According to harmonic transition-state theory on RPBE//rev-vdW-DF2, the surface reaction CH2CHCH2_ads → CH2CCH2_ads + H_ads on single-crystal Ru(0001) has a log10(kf/s⁻¹) at 200 °C of 10.5, a log10(kf/s⁻¹) at 300 °C of 11.0, a log10(kf/s⁻¹) at 400 °C of 11.3 and a log10 of the reverse rate constant in s⁻¹ at 300 °C, per site at unit coverages of 8.8.
At the harmonic transition-state theory on RPBE//rev-vdW-DF2 level, scission of surface-bound Mo(CO)5 into surface-bound Mo(CO)4 and CO on Mo(110) (remark: the barrier may be too low, as DFT didn't follow the whole path) shows a log10(kf/s⁻¹) at 200 °C of 11.3, a log10(kf/s⁻¹) at 300 °C of 11.6, a log10(kf/s⁻¹) at 400 °C of 11.8 and a log10 of the reverse rate constant in s⁻¹ at 300 °C, per site at unit coverages of 7.7.
At the harmonic transition-state theory on rev-vdW-DF2 level, the bond scission of adsorbed SiClCH3 that gives CH3* and SiCl* on Si-terminated C54-type TiSi2(111) (remark: this method missed its lab check on barriers) shows a log10(kf/s⁻¹) at 200 °C of -0.7, a log10(kf/s⁻¹) at 300 °C of 1.6, a log10(kf/s⁻¹) at 400 °C of 3.3 and a log10 of the reverse rate constant in s⁻¹ at 300 °C, per site at unit coverages of 5.4.
According to harmonic transition-state theory on optB88-vdW//rev-vdW-DF2, the reaction HI* + O* → OH* + I* on Ni/Si-terminated NiSi(010) (axes b < a < c) (remark: the same calculation in rev-vdW-DF2 missed its lab check on barriers; a lower minimum lies just before the saddle) has a log10 of the site-normalized forward rate constant in s⁻¹ at unit coverages, 200 °C of 11.3, a log10 of the site-normalized forward rate constant in s⁻¹ at unit coverages, 300 °C of 11.5 and a log10 of the site-normalized forward rate constant in s⁻¹ at unit coverages, 400 °C of 11.6.
According to harmonic transition-state theory on optB88-vdW//rev-vdW-DF2, the reaction CH3* → CH2* + H* on Al/Ni-terminated NiAl(110) precovered with 8.5 CH3 per nm² (0.94 nm² cell) (remark: the same calculation in rev-vdW-DF2 missed its lab check on clean surfaces' barriers; the layer rearranges into a higher form than its reference, and a lower one may exist) has a log10(kf/s⁻¹) at 200 °C of 4.9, a log10(kf/s⁻¹) at 300 °C of 6.4, a log10(kf/s⁻¹) at 400 °C of 7.4 and a log10 of the reverse rate constant in s⁻¹ at 300 °C, per site at unit coverages of 7.6.
At the harmonic transition-state theory on RPBE//rev-vdW-DF2 level, the reaction Rh(acac)(CO)2* → Rh(CO)2* + acac* on Rh(111) precovered with 10.2 H per nm² (1.57 nm² cell, acac: acetylacetonate) (remark: the barrier may be too high, as the path starts above the reactants' lowest state; may be too fast, as any rise to the separated fragments isn't counted) shows a log10(kf/s⁻¹) at 200 °C of -2.8, a log10(kf/s⁻¹) at 300 °C of 0.0, a log10(kf/s⁻¹) at 400 °C of 1.9 and a log10 of the reactive sticking probability at 300 °C, assuming no blocking by the layer of -16.3.
At the harmonic transition-state theory on RPBE//rev-vdW-DF2 level, the surface reaction Ta(NH3)I3* → TaI3* + NH3* on the N termination of ε-phase TaN(10-11) (remark: only an estimate, as no saddle converged) shows a log10(kf/s⁻¹) at 200 °C of 8.6, a log10(kf/s⁻¹) at 300 °C of 9.6, a log10(kf/s⁻¹) at 400 °C of 10.3 and a log10 of the reverse rate constant in s⁻¹ at 300 °C, per site at unit coverages of 2.9.
According to harmonic transition-state theory on rev-vdW-DF2, the surface reaction CH3NC(CH3)NCH_ads → CH3NC(CH3)NC_ads + H_ads on single-crystal Ni(111) (remark: this method missed its lab check on barriers) has a log10(kf/s⁻¹) at 200 °C of 9.2, a log10(kf/s⁻¹) at 300 °C of 9.9, a log10(kf/s⁻¹) at 400 °C of 10.4 and a log10 of the reverse rate constant in s⁻¹ at 300 °C, per site at unit coverages of 5.8.
At the harmonic transition-state theory on rev-vdW-DF2 level, the fragmentation of Si(CH3)2(OC(CH3)(CHC(CH3)(O))) adsorbed on Co(0001) into the surface species Si(CH3)2 and 2,4-pentanedionate (acac: acetylacetonate) (remark: this method missed its lab check on barriers) shows a log10(kf/s⁻¹) at 200 °C of 6.6, a log10(kf/s⁻¹) at 300 °C of 7.8, a log10(kf/s⁻¹) at 400 °C of 8.7 and a log10 of the reverse rate constant in s⁻¹ at 300 °C, per site at unit coverages of 8.0.
At the harmonic transition-state theory on optB88-vdW//rev-vdW-DF2 level, the reaction C2H4* → 2 CH2* on Ru/Si-terminated CsCl-type RuSi(110) (remark: the same calculation in rev-vdW-DF2 missed its lab check on barriers) shows a log10(kf/s⁻¹) at 200 °C of -7.8, a log10(kf/s⁻¹) at 300 °C of -4.2, a log10(kf/s⁻¹) at 400 °C of -1.7, a log10 of the reverse rate constant in s⁻¹ at 300 °C, per site at unit coverages of 5.9 and a base-10 logarithm of the reactive sticking coefficient at 300 °C of -13.1.
At the harmonic transition-state theory on rev-vdW-DF2 level, the reaction cyclo[CCCHCHCH]* → CHCHCHCC* on Al-terminated RuAl(100) precovered with 5.6 Cl per nm² (1.07 nm² cell) (remark: this method missed its lab check on clean surfaces' barriers; the layer rearranges into a higher form than its reference, and a lower one may exist; the search may have missed a lower arrangement of the layer) shows a log10(kf/s⁻¹) at 200 °C of -4.1, a log10(kf/s⁻¹) at 300 °C of -1.0 and a log10(kf/s⁻¹) at 400 °C of 1.2.
At the harmonic transition-state theory on r2SCAN+rVV10//rev-vdW-DF2 level, Si3H8* ⟶ SiH3SiHSiH3* + H* at the Si-terminated (011) facet of RhSi (MnP structure type, lattice constants b < a < c) (remark: the same calculation in rev-vdW-DF2 missed its lab check on barriers; it probably has a faster way to split) shows a log10(kf/s⁻¹) at 200 °C of 4.2, a log10(kf/s⁻¹) at 300 °C of 6.2, a log10(kf/s⁻¹) at 400 °C of 7.6 and a base-10 logarithm of the reactive sticking coefficient at 300 °C of -1.0.
According to harmonic transition-state theory on rev-vdW-DF2, surface decomposition of SiClF2* to SiClF* + F* on the Si termination of tetragonal-phase MoSi2(112) (remark: this method missed its lab check on barriers; the saddle has no imaginary mode on a rigid slab) has a log10(kf/s⁻¹) at 200 °C of 8.1, a log10(kf/s⁻¹) at 300 °C of 8.8, a log10(kf/s⁻¹) at 400 °C of 9.3 and a log10 of the reverse rate constant in s⁻¹ at 300 °C, per site at unit coverages of 8.1.
At the harmonic transition-state theory on rev-vdW-DF2 level, PH* → H* + P* on Co/Si-terminated CoSi(100) (remark: this method missed its lab check on barriers) shows a log10(kf/s⁻¹) at 200 °C of 13.0, a log10(kf/s⁻¹) at 300 °C of 13.1, a log10(kf/s⁻¹) at 400 °C of 13.1 and a log10 of the reverse rate constant in s⁻¹ at 300 °C, per site at unit coverages of 12.5.
At the harmonic transition-state theory on RPBE//rev-vdW-DF2 level, the WF6* + SiI3* → WF5* + SiFI3* step on the (112) surface of tetragonal WSi2 with Si termination (remark: DFT didn't follow the whole path; further bonds break past the saddle) shows a log10 of the site-normalized forward rate constant in s⁻¹ at unit coverages, 200 °C of -0.1, a log10 of the site-normalized forward rate constant in s⁻¹ at unit coverages, 300 °C of 2.0, a log10 of the site-normalized forward rate constant in s⁻¹ at unit coverages, 400 °C of 3.6 and a log10 of the reverse rate constant in s⁻¹ at 300 °C, per site at unit coverages of 6.7.
According to harmonic transition-state theory on RPBE//rev-vdW-DF2, Pt(CH3C(O)CHC(CH2)O)* → Pt* + CH3C(O)CHC(CH2)O* on Pt(111) has a log10(kf/s⁻¹) at 200 °C of 3.7, a log10(kf/s⁻¹) at 300 °C of 5.4, a log10(kf/s⁻¹) at 400 °C of 6.6 and a log10 of the reverse rate constant in s⁻¹ at 300 °C, per site at unit coverages of 9.5.